Relaxed structures from a DFT study of Mo substituting for Al at the Σ3 (111)[1-10] symmetric tilt grain boundary in CsCl-type RuAl

They can include metastable forms and reference structures, such as a clean host or a free molecule. Learned potentials proposed many of the starting structures, and made any amorphous part.

A bicrystal and its third vector (Al55MoRu56), relaxed in r2SCAN:
112
Lattice="8.4373 0 0 4.2186 7.3069 0.0001 0 0.0002 25.007" pbc="T T T"
Al 8.437 1.217 0.003
Al 6.328 4.871 0.003
Al 10.547 4.871 0.003
Ru 8.437 3.653 1.149
Ru 2.113 0.002 1.167
Ru 6.324 0.002 1.167
Ru 4.219 3.649 1.167
Al 2.1 2.441 1.956
Al 6.337 2.441 1.956
Al 4.219 6.089 1.962
Al 8.437 6.079 1.956
Ru 4.218 1.218 2.59
Ru 8.437 1.211 2.614
Ru 6.322 4.874 2.615
Ru 10.552 4.875 2.614
Al 8.438 3.654 3.741
Al 4.219 3.656 3.764
Al 6.326 7.306 3.764
Al 10.549 7.306 3.764
Ru 2.106 2.438 4.482
Ru 6.332 2.438 4.482
Ru 4.219 6.089 4.494
Ru 8.438 6.085 4.482
Al 4.219 1.218 5.294
Al 8.438 1.213 5.366
Al 6.324 4.874 5.367
Al 10.551 4.874 5.366
Ru 8.438 3.654 6.227
Ru 2.128 0.011 6.265
Ru 6.31 0.011 6.266
Ru 4.219 3.633 6.266
Al 2.095 2.445 7.104
Al 6.344 2.445 7.104
Al 4.219 6.09 7.114
Al 8.438 6.072 7.104
Ru 4.219 1.219 7.99
Ru 8.438 1.22 7.992
Ru 6.33 4.871 7.992
Ru 10.546 4.871 7.992
Al 8.438 3.654 8.724
Al 4.22 3.684 8.772
Al 6.303 7.293 8.772
Al 10.572 7.293 8.772
Ru 2.091 2.448 9.794
Ru 6.348 2.448 9.795
Ru 4.22 6.09 9.849
Ru 8.438 6.068 9.795
Mo 4.219 1.219 10.486
Al 8.438 1.215 10.54
Al 6.325 4.874 10.54
Al 10.551 4.874 10.54
Ru 2.12 0.006 11.382
Ru 6.32 0.006 11.383
Ru 4.22 3.644 11.382
Ru 8.439 3.655 11.359
Al 2.113 2.435 12.464
Al 6.326 2.435 12.465
Al 4.22 6.09 12.493
Al 8.438 6.094 12.464
Ru 2.106 0 13.709
Ru 4.218 3.658 13.708
Ru 8.437 3.655 13.692
Ru 10.55 7.306 13.709
Al 4.219 1.219 14.467
Al 8.437 1.219 14.482
Al 6.327 4.873 14.482
Al 10.546 4.873 14.482
Ru 2.108 2.438 15.11
Ru 6.329 2.438 15.111
Ru 4.218 6.091 15.127
Ru 8.437 6.09 15.111
Al 2.108 0.001 16.289
Al 6.328 0.001 16.289
Al 4.218 3.655 16.289
Al 8.437 3.655 16.28
Ru 4.218 1.219 17.002
Ru 8.437 1.221 17.009
Ru 6.33 4.871 17.009
Ru 10.545 4.872 17.009
Al 2.11 2.436 17.886
Al 6.327 2.436 17.886
Al 4.218 6.09 17.888
Al 8.437 6.091 17.886
Ru 2.109 0.001 18.769
Ru 6.328 0.001 18.769
Ru 4.218 3.655 18.769
Ru 8.437 3.654 18.764
Al 4.219 1.219 19.639
Al 8.437 1.219 19.644
Al 6.328 4.872 19.644
Al 10.546 4.872 19.644
Ru 2.109 2.436 20.521
Ru 6.328 2.436 20.521
Ru 4.218 6.09 20.522
Ru 8.437 6.09 20.521
Al 8.437 3.654 21.248
Al 2.109 0 21.257
Al 6.328 0.001 21.257
Al 4.219 3.654 21.257
Ru 4.218 1.218 22.39
Ru 8.437 1.22 22.403
Ru 6.33 4.871 22.403
Ru 10.545 4.871 22.404
Al 2.114 2.433 23.048
Al 6.323 2.433 23.048
Al 4.219 6.089 23.049
Al 8.437 6.095 23.048
Ru 8.437 3.654 23.837
Ru 4.219 3.657 23.854
Ru 6.325 7.306 23.854
Ru 10.549 7.306 23.854
Al 4.219 1.218 24.99

A bicrystal and its third vector (Al27MoRu28), relaxed in r2SCAN:
56
Lattice="4.2186 0 -0.0001 0 7.3069 0.0006 -0.0008 0.0019 25.044" pbc="T T T"
Al 2.11 4.872 0.001
Ru 0.001 3.656 1.15
Ru 2.11 0.006 1.162
Al 2.11 2.448 1.946
Al 0.001 6.089 1.954
Ru 0.001 1.22 2.599
Ru 2.11 4.884 2.614
Al 0.001 3.663 3.744
Al 2.111 0.006 3.76
Ru 2.111 2.448 4.472
Ru 0.001 6.093 4.482
Al 0.001 1.221 5.304
Al 2.111 4.884 5.364
Ru 0.001 3.645 6.243
Ru 2.111 0.026 6.272
Al 2.111 2.454 7.082
Al 0.001 6.086 7.091
Ru 0.001 1.227 7.999
Ru 2.111 4.877 7.991
Al 0.001 3.684 8.756
Al 2.111 7.289 8.791
Ru 2.111 2.459 9.723
Ru 0.001 6.085 9.797
Mo 0.001 1.235 10.529
Al 2.11 4.874 10.546
Ru 2.11 0.01 11.42
Ru 0.001 3.645 11.402
Al 2.109 2.439 12.459
Al 0 6.086 12.499
Ru 4.218 3.657 13.74
Ru 2.108 7.302 13.749
Al 4.217 1.215 14.5
Al 2.108 4.872 14.515
Ru 2.108 2.434 15.134
Ru 4.217 6.086 15.154
Al 4.217 3.654 16.32
Al 2.108 7.305 16.326
Ru 4.217 1.22 17.036
Ru 2.108 4.869 17.043
Al 2.108 2.434 17.918
Al 4.217 6.089 17.918
Ru 4.217 3.653 18.8
Ru 2.108 7.306 18.803
Al 4.217 1.217 19.673
Al 2.108 4.871 19.679
Ru 2.108 2.434 20.554
Ru 4.217 6.088 20.554
Al 4.217 3.653 21.286
Al 2.107 7.305 21.292
Ru 4.217 1.219 22.428
Ru 2.108 4.871 22.437
Al 2.108 2.434 23.083
Al 4.217 6.093 23.084
Ru 2.108 0.001 23.888
Ru 4.217 3.657 23.876
Al 0 1.222 25.031

A bicrystal and its third vector (Al13MoRu14), relaxed in r2SCAN:
28
Lattice="4.2186 0 0.0003 2.1093 3.6535 -0.0002 0.0019 -0.0028 25.092" pbc="T T T"
Ru 2.109 0.002 1.145
Al 2.109 2.437 1.94
Ru 4.218 1.219 2.6
Al 2.108 0 3.742
Ru 2.108 2.436 4.468
Al 4.218 1.218 5.323
Ru 2.108 0 6.252
Al 2.108 2.436 7.054
Ru 4.218 1.219 8.036
Al 2.108 0.001 8.757
Ru 2.109 2.437 9.723
Mo 4.219 1.217 10.591
Ru 2.11 0.001 11.403
Al 2.11 2.436 12.55
Ru 2.111 0.001 13.763
Al 4.221 1.217 14.556
Ru 2.111 2.435 15.207
Al 4.221 3.651 16.352
Ru 4.22 1.216 17.088
Al 2.111 2.433 17.957
Ru 2.111 -0.002 18.839
Al 4.22 1.216 19.718
Ru 2.111 2.434 20.594
Al 2.111 -0.002 21.326
Ru 4.221 1.216 22.472
Al 2.112 2.434 23.123
Ru 2.112 -0.001 23.92
Al 4.22 1.218 25.078
